Crystal	System	Method	Remark	Result
amorphous HfO$_2$ film surface with an areal OH density of 6.7/nm²	reaction O-H* + HfCl4 → O-HfCl3* + HCl at a full inhibitor layer of methanethiol (bound by MeSH + OH* → CH3S* + H2O; 3.3 per nm²), in-plane cell area 1.19 nm²	HSE06-D3(BJ)//r2SCAN+rVV10	not checked against measurements; one patch of a glass that a learned potential made	transition-state energy (relative to the separated reactants) -1.31 eV; activation barrier (from the adsorbed state) 0.47 eV; shift of the transition-state energy by the inhibitor (inhibited less uninhibited surface, each at its best site) 0.46 eV; reaction energy (from the separated reactants to the adsorbed products) -1.81 eV; reaction energy (from the separated reactants to the separated products) -1.32 eV
0.50 ML O/Mo(110) in the (2×1) phase (3-fold hollow sites)	reaction Ru(tmm)(CO)3 → RuC6H6O2* + CO* (Ru(tmm)(CO)3 = tricarbonyl(trimethylenemethane)ruthenium) at a full inhibitor layer of butanethiol (bound by BuSH → C4H9S* + ½ H2; 5.0 per nm²), in-plane cell area 1.82 nm²	rev-vdW-DF2//r2SCAN+rVV10	not checked against measurements; a structure isn't fully relaxed; from a constrained structure, not a true saddle	transition-state energy (relative to the separated reactants) 3.56 eV; activation barrier (from the adsorbed state) 4.04 eV; shift of the transition-state energy by the inhibitor (inhibited less uninhibited surface, each at its best site) 3.78 eV
θ-TaN(0001) with every next-layer N site taken by NH	reaction N-H* + MoO2Cl2 → N-MoO2Cl* + HCl, in-plane cell area 0.89 nm²	rev-vdW-DF2//r2SCAN+rVV10	r2SCAN+rVV10 missed its lab check on barriers; its electronic state is in doubt	transition-state energy (relative to the separated reactants) 0.28 eV
pristine W(110)	reaction Hf(NMe2)4 → C8H23HfN4* + H* (by C-H scission; Hf(NMe2)4 = tetrakis(dimethylamido)hafnium) at a full inhibitor layer of dichlorodimethylsilane (bound by SiMe2Cl2 → SiC2H6* + 2 Cl*; 2.0 per nm²), in-plane cell area 1.48 nm²	rev-vdW-DF2//r2SCAN+rVV10	not checked against measurements; the inhibitors move aside, over an unknown barrier	transition-state energy (relative to the separated reactants) -0.10 eV; activation barrier (from the adsorbed state) 0.54 eV; shift of the transition-state energy by the inhibitor (inhibited less uninhibited surface, each at its best site) 2.94 eV; reaction energy (from the separated reactants to the adsorbed products) -0.67 eV